Calculated properties

Formula; Symmetry; Case; Theory; Remark; Result
first intermediate in the aqueous cleavage of the Ge-Si bond of Ge(SiH3)(OH)2-SiH3 (a cluster model of SiGe) by OH⁻ with N(CH3)4⁺; -; "3 further explicit waters, etchant at 1 mol/L, its parts already together, associative path; at this point: adduct"; B3LYP-D4/C-PCM; -; Ge–Si distance to the leaving group 2.402 angstrom
gaseous SiCl2Br; -; name: bromodichlorosilyl radical; ωB97M-V without VV10//ωB97X-D3(BJ); -; μ 0.61 D
carbon-doped oxide (SiCOH) with one CH3 for every three Si (amorphous Si₃₀C₁₀O₅₅H₃₀ model); -; one HCl molecule, at one cell's lowest site, centred 2.72 Å from the nearest atom of the undisturbed glass, closest contact H to O 1.79 Å; rev-vdW-DF2 on r²SCAN+rVV10 geometries; "not checked against measurements; the glass is a bond-switching model"; E_sol (vs. free gas, < 0 if bound) -0.42 eV
F-loss channel forming ZrF(OH)₂⁻ in DEA to gaseous ZrF₂(OH)₂; -; -; ωB97M-V//ωB97X-D3(BJ); not checked against measurements; thermochemical reaction threshold ΔE(0 K) 6.25 eV
gas-phase reaction InMe2I → InMe2 + I; -; -; CCSD(T)//PBE0-D3(BJ); not checked against measurements; bond dissociation enthalpy, ΔH_298 308.5 kJ/mol
unsupported 12-cation-layer Hf₀.₅Zr₀.₅O₂ (011) slab cleaved from the centrosymmetric orthorhombic Pbcn phase; -; indexed on a 4.9 × 5.7 × 5.2 Å cell, Hf and Zr in alternate planes, bare; r²SCAN+rVV10; this method missed its lab check; "relaxation of the metal-layer spacing d_1,2 compared with the bulk crystal (first layer on the side with the higher vacuum energy level) -19.1 %; relaxation of the metal-layer spacing d_2,3 compared with the bulk crystal (first layer on the side with the higher vacuum energy level) 2.1 %; relaxation of the metal-layer spacing d_3,4 compared with the bulk crystal (first layer on the side with the higher vacuum energy level) 4.0 %; relaxation of the metal-layer spacing d_4,5 compared with the bulk crystal (first layer on the side with the higher vacuum energy level) -2.6 %; relaxation of the metal-layer spacing d_5,6 compared with the bulk crystal (first layer on the side with the higher vacuum energy level) -0.8 %; relaxation of the metal-layer spacing d_6,7 compared with the bulk crystal (first layer on the side with the higher vacuum energy level) 1.4 %"
CCHC(a) → CHC(a) + C(a) on the rhodium (211) surface; -; -; optB88-vdW//rev-vdW-DF2; not checked against measurements; reaction energy for separately adsorbed reactants and products -0.80 eV
clean monoclinic ZrO₂(1̄11) surface; -; "N atom (bonded to 2 H and C, and to Zr of the surface; donating an H bond to O) of intact adsorbed aniline, coverage 0.75 per nm²"; HSE06 ΔSCF on r²SCAN+rVV10 geometries; not checked against measurements; N 1s XPS chemical shift vs. N bonded to 2 H and C in gas-phase aniline (C6H5NH2) 0.07 eV
fully strained (unrelaxed in-plane) epitaxial Nb layer on Mo(110); -; -; RPBE; the same calculation in r2SCAN+rVV10 missed its lab check on wetting; "energy change per atom on transferring metal from its unstrained bulk to monolayer 1 (negative when it wets) -0.33 eV; energy cost per atom of growing monolayer 2 from strain-free bulk metal -0.05 eV; energy cost per atom of growing monolayer 3 from strain-free bulk metal 0.03 eV; change in surface energy on adding the first monolayer, relative to the bulk metal -0.75 J m-2; energy released per atom on forming the first monolayer from free gas-phase atoms (positive if exothermic) 6.72 eV; E_buried − E_overlayer per film atom, for the first monolayer under the top substrate layer 0.13 eV"
HfO₂:Mg (Pca2₁, 3.12% cation-site substitution, 1.56% of O sites vacant for charge balance); -; (001) film at +1% biaxial strain, one quasi-random Hf31MgO63 cell, single domain, axis 1 the long one and 3 along the polarization as counted from fluorite; DFT (r2SCAN); not checked against measurements; "e33 -1.51 C m⁻²; e31 -2.40 C m⁻²; e32 -1.59 C m⁻²; e15 -0.45 C m⁻²; e24 0.49 C m⁻²"
the aqueous equilibrium [Zn(H2O)6]²⁺ + CHN4⁻ ⇌ [Zn(CHN4)(H2O)5]⁺ + H2O; -; ligand, in any protonation state: tetrazolate; PBE0-D3(BJ)/SMD//B3LYP-D4 with no outer waters; "the same calculation in ωB97M-V/SMD missed its lab check; the method's mean absolute error on like measurements is 8.8 log units"; binding constant expressed as log10 K at 25 °C 5.6
HfMoP; #189; r2SCAN structure; r²SCAN + spin-orbit coupling + Boltzmann transport with a constant mean free path; not checked against measurements; "transverse Lorentz-force magnetoresistance Δρ/ρ (mean over three axes, B × MFP = 100 T nm) 2.6 %; transverse Lorentz-force magnetoresistance Δρ/ρ (mean over three axes, B × MFP = 1000 T nm) 67 %; orbital LMR at B × MFP = 100 T nm (mean of three axes) 1.6 %; orbital LMR at B × MFP = 1000 T nm (mean of three axes) 32 %"
LaNi2Ge2; I4/mmm; r2SCAN structure; PBEsol + Boltzmann transport with a constant relaxation time; the same calculation in r2SCAN missed its lab check on Hall coefficients for a constant mean free path; "initial slope dρ_H/dB of the ordinary Hall resistivity for B ∥ a at 295 K (negative if electron-like) 2.21 ×10⁻¹⁰ m³/C; ordinary Hall coefficient R_0 in the low-field limit (T = 295 K, H ∥ c, negative for electrons) -1.28 ×10⁻¹⁰ m³/C; ordinary R_H at 295 K (low-field limit, directional average, negative if electron-like) 1.05 ×10⁻¹⁰ m³/C"
WCl5 adsorbed on Ir(111), with a quarter layer of O in fcc hollows (2×2); -; coverage 0.98 per nm², intact; vdW-DF2; a bond of the surface opens; shortest adsorbate–surface W–O distance 1.80 angstrom
Si dangling bond back-bonded to three C atoms near the interface of SiO₂ on the polar (0001) and (000-1) faces of 4H-SiC; -; 0.8 Å into the 4H-SiC from interface 1, the Si face, (0001), of 4H-SiC against SiO2, total charge +1, reaction: Si-H → bare Si + H in a nearby bond; hybrid DFT (HSE06); "one path at one site in one model; an end point may not be fully relaxed; this method missed its lab check"; energy of the final state relative to the neutral passivated site alone and a hole at the valence edge of 4H-SiC 2.05 eV
H-loss channel forming SbH(SH)⁻ in DEA to gaseous SbH₂(SH); -; -; B2GP-PLYP-D3(BJ)//ωB97X-D3(BJ); not checked against measurements; thermochemical reaction threshold ΔE(0 K) 1.13 eV